{"compound": "adsorbed Al(N(CH₃)₂)2Br on the Al–Sc-terminated (111) surface of Al₃Sc", "method": "rev-vdW-DF2", "shortest bond between an Al atom of the adsorbate and an Al atom of the surface [Å]": 2.71, "shortest adsorbate-to-substrate Al–Sc bond distance [Å]": 2.95, "shortest adsorbate-to-substrate N–Sc bond distance [Å]": 2.38, "shortest adsorbate-to-substrate N–Al bond distance [Å]": 2.10, "r(Al–Br) within the adsorbate [Å]": 2.33, "longest Al-N bond length in the adsorbate [Å]": 1.94}
{"compound": "adsorbed AlH(CH₃)Cl on the Al-terminated γ-TiAl(110) surface", "method": "rev-vdW-DF2", "shortest bond between an Al atom of the adsorbate and an Al atom of the surface [Å]": 2.66, "shortest adsorbate-to-substrate Al–Ti bond distance [Å]": 2.82, "shortest adsorbate-to-substrate Cl–Al bond distance [Å]": 2.37, "shortest adsorbate-to-substrate H–Al bond distance [Å]": 1.74, "r(Al–C) within the adsorbate [Å]": 1.98, "r(C–H) within the adsorbate [Å]": 1.10}
{"compound": "AlH(CH₃)₂ adsorbate on the aluminum-terminated (001) face of θ-CuAl₂", "method": "rev-vdW-DF2", "shortest bond between an Al atom of the adsorbate and an Al atom of the surface [Å]": 2.81, "shortest adsorbate-to-substrate H–Al bond distance [Å]": 1.74, "r(Al–C) within the adsorbate [Å]": 1.98, "r(Al–H) within the adsorbate [Å]": 1.74}